First-principles data

Crystal	Space group	Case	Functional	Remark	Result
nickel monosilicide(100) surface	Pmmn, No. 59	8.8 Å thick	GGA-PBEsol	-	average DOS within approximately ±0.2 eV of the Fermi level 0.400 states/eV per atom
In2Al4N3P3	P1	neutral In-on-Al antisite (site 1 of 4), 24-atom cell	GGA-PBEsol	-	average DOS within approximately ±0.4 eV of the Fermi level 0.144 states/eV per atom
AgCr3O8	P-1, No. 2	vanadium replacing Cr (6-fold site), on 1 of 9 sublattice sites	r2SCAN meta-GGA	-	ΔE_sub -0.8 eV
GeMo4Si2V	I4/mcm, No. 140	-	r2SCAN meta-GGA	-	average DOS within approximately ±0.4 eV of the Fermi level 0.552 states/eV per atom
VPt14Zn	P4/mmm	-	TASK	-	average DOS within approximately ±0.4 eV of the Fermi level 1.014 states/eV per atom
AgBa5Zn4(110) surface	P4/mmm, No. 123	5.7 Å thick	r2SCAN meta-GGA	-	surface energy per unit area 0.4 J m⁻²
Ni2Rh7	P-31m, No. 162	-	HSE06 hybrid DFT	-	calculated VBM–CBM gap 0.0 eV
Ba2Cl6Sr	P-62m, No. 189	S replacing Cl (S_Cl) (12-fold site), on 1 of 36 sublattice sites	DD-RSH-CAM	doubtful: differences from other cells or methods may come from unequal k-meshes, smearings or other settings	max. atomic spin moment m_s 0.519 Bohr magnetons